When decomposition of adsorbed CCHCHCCHCHCHCO to adsorbed CHCHCHCCHCHC and adsorbed CO on the Rh(211) surface is calculated with rev-vdW-DF2 (remark: this method missed its lab check), the E$_{TS}$ − E$_{IS}$, with the adsorbed reactant as initial state is 0.33 eV.
We ran r2SCAN+rVV10//rev-vdW-DF2 on Ta(NH$_2$)Cl$_5$(ads) → Ta(NH)Cl$_5$(ads) + H(ads) on ε-TaN(10$\bar{1}$1) (N termination) (remark: the same calculation in rev-vdW-DF2 missed its lab check) and found that its E$_{TS}$ − E$_{IS}$, with the adsorbed reactant as initial state is 0.47 eV.
We ran r2SCAN+rVV10//rev-vdW-DF2 on SiF$_3$N(CH$_3$)$_2$* → N(CH$_3$)$_2$* + SiF$_3$* on Si-terminated C54-TiSi$_2$(111) (remark: the same calculation in rev-vdW-DF2 missed its lab check; the barrier may be too low, as DFT didn't follow the whole path; DFT didn't follow the whole path) and found that its E$_{TS}$ − E$_{IS}$, with the adsorbed reactant as initial state is 0.70 eV and its transition-state energy relative to the gas-phase reactant is 0.16 eV.
We ran optB88-vdW//rev-vdW-DF2 on decomposition of adsorbed CCHCO to adsorbed CHC and adsorbed CO on the Ru(0001) surface (remark: the same calculation in rev-vdW-DF2 missed its lab check) and found that its E$_{TS}$ − E$_{IS}$, with the adsorbed reactant as initial state is 0.91 eV.
We ran rev-vdW-DF2 on the reaction Mo(N(CH3)2)* → Mo(CH3NCH2)* + H* on Mo(111) (remark: this method missed its lab check; the barrier may be too low, as DFT didn't follow the whole path) and found that its E$_{TS}$ − E$_{IS}$, with the adsorbed reactant as initial state is 0.55 eV.
When the reaction CH3O* → HCHO* + H* on Ni(111) is calculated with optB88-vdW//rev-vdW-DF2 (remark: the same calculation in rev-vdW-DF2 missed its lab check), the E$_{TS}$ − E$_{IS}$, with the adsorbed reactant as initial state is 0.97 eV.
We ran optB88-vdW//rev-vdW-DF2 on CH$_4$(a) → CH$_3$(a) + H(a) on the Si-terminated (111) face of NiSi$_2$ (remark: the same calculation in rev-vdW-DF2 missed its lab check) and found that its E$_{TS}$ − E$_{IS}$, with the adsorbed reactant as initial state is 1.72 eV and its transition-state energy relative to the gas-phase reactant is 1.56 eV.
When the splitting of CHNH* into CH* and NH* on the (010) face of NiSi terminated by nickel and silicon (b the shortest axis, c the longest) is calculated with r2SCAN+rVV10//rev-vdW-DF2 (remark: the same calculation in rev-vdW-DF2 missed its lab check), the E$_{TS}$ − E$_{IS}$, with the adsorbed reactant as initial state is 1.43 eV.
We ran rev-vdW-DF2 on the reaction SiH3N(CH3)2* → N(CH3)2* + SiH3* on Si-terminated MnP-type RhSi(011) (axes b < a < c) (remark: this method missed its lab check; it probably has a faster way to split) and found that its E$_{TS}$ − E$_{IS}$, with the adsorbed reactant as initial state is 0.69 eV and its transition-state energy relative to the gas-phase reactant is -1.07 eV.
We ran rev-vdW-DF2 on the reaction SiCl2N(C(CH3)(NCH3))(CH3)* → SiClN(C(CH3)(NCH3))(CH3)* + Cl* on Ni-terminated δ-Ni2Si(100) (axes b < a < c) (remark: this method missed its lab check) and found that its E$_{TS}$ − E$_{IS}$, with the adsorbed reactant as initial state is 0.25 eV.
When the elementary step CH$_3$CHCH$_2$* + * → CH$_2$CHCH$_2$* + H* on Ir(211) is calculated with optB88-vdW//rev-vdW-DF2 (remark: the same calculation in rev-vdW-DF2 missed its lab check), the E$_{TS}$ − E$_{IS}$, with the adsorbed reactant as initial state is 0.27 eV and the transition-state energy relative to the gas-phase reactant is -1.69 eV.
We ran RPBE//rev-vdW-DF2 on the reaction SiI* → I* + Si* on Si-terminated hexagonal MoSi2(10-11) (remark: the barrier may be too low, as DFT didn't follow the whole path) and found that its E$_{TS}$ − E$_{IS}$, with the adsorbed reactant as initial state is 0.47 eV.
When CH$_3$CH(CH$_2$)CH$_3$ ligand dissociation on Al/Co-terminated CoAl(110) (Al(CH$_3$CH(CH$_2$)CH$_3$)F* → AlF* + CH$_3$CH(CH$_2$)CH$_3$*) is calculated with RPBE//rev-vdW-DF2, the E$_{TS}$ − E$_{IS}$, with the adsorbed reactant as initial state is 0.52 eV.
When the elementary step (CH$_3$)$_3$CN* + * → CH$_3$C(CH$_2$)(CH$_3$)N* + H* on W(110) is calculated with RPBE//rev-vdW-DF2, the E$_{TS}$ − E$_{IS}$, with the adsorbed reactant as initial state is 0.98 eV.
When the reaction Al(iPr-amd)Cl* → Al(iPr-amd)* + Cl* on Al/Ni-terminated NiAl(110) (iPr-amd: N,N'-diisopropylacetamidinate) is calculated with RPBE//rev-vdW-DF2 (remark: the top lies below the separated reactants or products), the E$_{TS}$ − E$_{IS}$, with the adsorbed reactant as initial state is 0.33 eV.
We ran RPBE//rev-vdW-DF2 on SiCl$_3$(a) → SiCl$_2$(a) + Cl(a) on the Si-terminated (10$\bar{1}$2) face of TaSi$_2$ and found that its E$_{TS}$ − E$_{IS}$, with the adsorbed reactant as initial state is 0.40 eV.
We ran r2SCAN+rVV10//rev-vdW-DF2 on the reaction AlClI* → AlI* + Cl* on Al/Ir-terminated IrAl(110) (remark: the same calculation in rev-vdW-DF2 missed its lab check) and found that its E$_{TS}$ − E$_{IS}$, with the adsorbed reactant as initial state is 0.75 eV.
When the decomposition of chemisorbed or physisorbed CH$_3$CH to surface-bound CH$_2$CH and H on N/Ti-terminated TiN(100) is calculated with rev-vdW-DF2 (remark: this method missed its lab check), the E$_{TS}$ − E$_{IS}$, with the adsorbed reactant as initial state is 1.25 eV.
We ran r2SCAN+rVV10//rev-vdW-DF2 on the reaction AlH3(N(CH3)3)* → AlH3* + N(CH3)3* on Al-terminated θ-CuAl2(001) precovered with 15.7 Al per nm² (1.46 nm² cell) (remark: the same calculation in rev-vdW-DF2 missed its lab check on clean surfaces' barriers; the barrier may be too high, as the path starts above the reactants' lowest state; only an estimate, as no saddle converged) and found that its E$_{TS}$ − E$_{IS}$, with the adsorbed reactant as initial state is 0.85 eV, its transition-state energy relative to the gas-phase reactant is -0.50 eV and its transition-state energy relative to that on the clean surface, both referenced to the gas phase is 0.53 eV.
We ran r2SCAN+rVV10//rev-vdW-DF2 on the reaction Ti(Cp)* → Ti* + (Cp)* on Al-terminated γ-TiAl(110) (remark: the same calculation in rev-vdW-DF2 missed its lab check; the energy of spin polarization is rev-vdW-DF2's; the slab's lower magnetic state isn't used) and found that its E$_{TS}$ − E$_{IS}$, with the adsorbed reactant as initial state is 2.72 eV.
When the surface reaction CH$_3$CHNCH$_3$* → CH$_3$CNCH$_3$* + H* on the Si-terminated IrSi(011) surface (axes b < a < c) is calculated with r2SCAN+rVV10//rev-vdW-DF2 (remark: the same calculation in rev-vdW-DF2 missed its lab check), the E$_{TS}$ − E$_{IS}$, with the adsorbed reactant as initial state is 0.38 eV and the transition-state energy relative to the gas-phase reactant is -1.59 eV.
When CH$_3$C(CH$_2$)NH$_2$* → CH$_2$C(CH$_2$)NH$_2$* + H* on the Mo/N-terminated β-Mo$_2$N(001) surface is calculated with rev-vdW-DF2 (remark: this method missed its lab check), the E$_{TS}$ − E$_{IS}$, with the adsorbed reactant as initial state is 0.47 eV and the transition-state energy relative to the gas-phase reactant is -1.74 eV.
When the reaction SiH2I2* → SiH2I* + I* on Si-terminated ZrSi2(021) (axes c < a < b) is calculated with r2SCAN+rVV10//rev-vdW-DF2 (remark: the same calculation in rev-vdW-DF2 missed its lab check), the E$_{TS}$ − E$_{IS}$, with the adsorbed reactant as initial state is 0.02 eV and the transition-state energy relative to the gas-phase reactant is -0.62 eV.
We ran RPBE//rev-vdW-DF2 on the CHCHCCHCH* fragmentation step giving CHCHCCH* + CH* on a CoSi$_2$(110) slab with an Co/Si mixed termination and found that its E$_{TS}$ − E$_{IS}$, with the adsorbed reactant as initial state is 1.87 eV.